First-principles data

Q: What does r2SCAN on r2SCAN+rVV10 geometries give for a surface Si atom (bonded to 3 Co and 3 Si, and to Cl of the adsorbate; 0.1 Å below the adsorbate-free surface's top heavy atom) beside reacted AlMe2Cl (split into CH3AlCl (on Co and Si) and CH3 (on Si)) on bare CoSi<sub>2</sub>(111) slab whose topmost trilayer is Si–Co–Si (adsorbate coverage of 0.91 per nm²) (remark: other products may be lower)?
A: The Bader charge on Si in the ground state is 0.77 e and the Bader charge of Si with the core hole (hole charge included) is -0.16 e.

Q: What does r2SCAN+rVV10 with HSE06 band edges + a polaron self-interaction correction give for a boron-on-germanium substitution (B<sub>Ge</sub>) in cristobalite-like GeSe<sub>2</sub> in No. 122 (growth conditions chosen to minimise the dopant's formation energy, chemical potentials of -0.44 eV (B) and -0.84 eV (Ge) referenced to the elements) (remark: not checked against measurements)?
A: The defect formation energy of the 0 charge state for E<sub>F</sub> at the valence band edge is 0.79 eV.

Task: estimate the one-shot HSE06 on r2SCAN+rVV10 orbitals and geometries result for a T-phase (P42/nmc) ZrO<sub>2</sub> (110) film with 6 layers of metal ions and vacuum on both sides (1×2 slab supercell, both faces clean, symmetry constraints on, (hkl) in the 3.6 × 3.6 × 5.2 Å setting) (remark: not checked against measurements; keeps its phase only while its symmetry is held; the k-mesh can miss a band edge).
Answer: VBM depth below the mean vacuum level of the two faces 8.74 eV, average electron affinity (EA) of the top and bottom surfaces 3.47 eV and calculated E<sub>g</sub> (counting any surface states) 5.3 eV

Q: What does rev-vdW-DF2 give for CF<sub>3</sub>C(O)CC(CF<sub>3</sub>)O(ads) → CC(CF<sub>3</sub>)O(ads) + CF<sub>3</sub>CO(ads) on Rh(111) (remark: not checked against measurements)?
A: The reaction energy with each species adsorbed separately is -0.26 eV.

Task: estimate the CCSD(T)//ωB97X-D3(BJ) result for the reaction Ni(O<sub>2</sub>CH)(g) + e⁻ → Ni⁻(g) + O<sub>2</sub>CH(g) (remark: not checked against measurements).
Answer: thermochemical threshold at 0 K 3.23 eV

Q: What does vdW-DF2 give for AlMeCl2 adsorbed on TiN(111), with a full layer of NH in the places of the next N (intact molecule, surface coverage 1.08 nm^-2) (remark: not checked against measurements; an idealized termination; counts from the monomer, though the vapour can be largely dimers)?
A: The adsorption energy, negative when adsorption is favourable is -1.11 eV.

Task: estimate the r2SCAN+rVV10 result for polar orthorhombic (Pca21) ZrO2 with La on 6.25% of the cation sites and compensating vacancies on 1.56% of the O sites ((001) film at +1% biaxial strain, one quasi-random Zr30La2O63 cell, single domain, axis 1 the long one and 3 along the polarization as counted from fluorite) (remark: not checked against measurements).
Answer: stress-form piezoelectric constant (e33) -1.95 C/m², stress-form piezoelectric constant (e31) -2.23 C/m², stress-form piezoelectric constant (e32) -2.02 C/m², stress-form piezoelectric constant (e15) -0.45 C/m² and stress-form piezoelectric constant (e24) 0.59 C/m²

Q: What does LDA give for TiO<sub>2</sub>:Y (rutile, 2 Y_Ti + 1 V_O in 24 f.u.) (space group P1, lowest-energy configuration sampled, fully relaxed at zero pressure, a ≤ b in the parent rutile frame) (remark: not checked against measurements; the rutile cell can't hold a distortion that may lower it; undoped rutile TiO2 comes out much too soft; includes local shifts around the defects)?
A: The average polar displacement of Ti along a is 0.017 Å, the mean Ti polar displacement along the b axis is 0.027 Å and the mean Ti polar displacement along the c axis is 0.000 Å.

Task: estimate the HSE06 ΔSCF on r2SCAN+rVV10 geometries result for a Cl atom (bonded to In of the surface; accepting an H bond from O) of reacted HCl (split into Cl (on In) and H (on O)) on amorphous InGaZnO<sub>4</sub> with 6.9 OH groups/nm² (adsorbate coverage of 0.86 per nm²) (remark: its lab check passed, but had no case like this; one small patch, and a learned potential made the glass; the surface is metastable, as it has a lower form; other products may be lower).
Answer: BE(Cl 2p3/2) relative to E<sub>vac</sub> of the surface prior to adsorption (single-line experimental calibration) 203.50 eV

Q: What does PBE0-D3(BJ) give for the gas-phase reaction Ti(NiPr2)4 → Ti(NHiPr)(NiPr2)3 + propene (remark: not checked against measurements)?
A: The one-step enthalpic barrier at 298 K is 273.2 kJ mol⁻¹ and the ΔS^‡ for one step at 298 K, 1 bar is 9 J/(mol K).

Task: estimate the r²SCAN result for off-center H on Al's site in CuAl in C2/m (the 2d Al site, cell with β = 125°) (remark: not checked against measurements).
Answer: formation energy above that of the most favorable H site, at the Cu-rich extreme where the formation energy of a native defect falls to zero 0.29 eV, formation energy above that of the most favorable H site, at the Al-rich extreme where the formation energy of a native defect falls to zero 0.94 eV and E<sub>f</sub> − E<sub>f</sub>,min for H sites at mid-range chemical potentials 0.51 eV

Task: estimate the B2GP-PLYP-D3(BJ)//ωB97X-D3(BJ) result for the gas-phase dissociative ionization e⁻ + SiMeI3 → SiMeI2 + I⁺ + 2 e⁻ (remark: not checked against measurements).
Answer: thermochemical threshold at 0 K 13.31 eV

Q: What does scalar-relativistic ωB97M-V give for a free pair of neutral zinc and lutetium atoms (lowest electronic state found, relative to the separated-atom limit) (remark: not checked against measurements)?
A: The interaction energy ΔE<sub>int</sub> at 2.4 Å is 0.449 eV, the interaction energy ΔE<sub>int</sub> at 2.6 Å is -0.023 eV and the interaction energy ΔE<sub>int</sub> at 2.8 Å is -0.210 eV.

Task: estimate the HSE06 on r2SCAN geometries result for C interstitial at the Lomer dislocation in Si in No. 227 (Burgers vector 1/2⟨110⟩, line along ⟨110⟩, glide plane (001), core structure: 5/7 ring, one defect per 15.4 Å of line) (remark: the same calculation in r2SCAN missed its lab check; the crystal between the cell's cores is strongly sheared).
Answer: defect–dislocation interaction energy at defect charge q = 0, with attraction counted as positive 1.79 eV

Task: estimate the r2SCAN+rVV10 result for the NiAl(110) surface carrying 8.7 adsorbed sulfur atoms per nm², with no adsorbates beforehand (0.92 nm² supercell) (remark: a rebuilt layer, which a real surface needn't reach; from a provisional projection).
Answer: mean S-Ni ICOHP (added S bonded to 2 Al and 2 Ni) -1.48 eV, mean S-Ni bond order ICOBI (added S bonded to 2 Al and 2 Ni) 0.24, mean S-Al ICOHP (added S bonded to 2 Al and 2 Ni) -4.49 eV and mean S-Al bond order ICOBI (added S bonded to 2 Al and 2 Ni) 0.60

Q: What does GGA-PBEsol give for interstitial Cl in Cu3Al in Pmmn (with the a axis shorter than b) (remark: not checked against measurements; a host atom left its site as it relaxed; may not be converged with the cell's size)?
A: The formation energy above that of the most favorable Cl site, at the Cu-rich extreme where the formation energy of a native defect falls to zero is 2.21 eV, the formation energy above that of the most favorable Cl site, at the Al-rich extreme where the formation energy of a native defect falls to zero is 2.05 eV and the E<sub>f</sub> − E<sub>f</sub>,min for Cl sites at mid-range chemical potentials is 1.95 eV.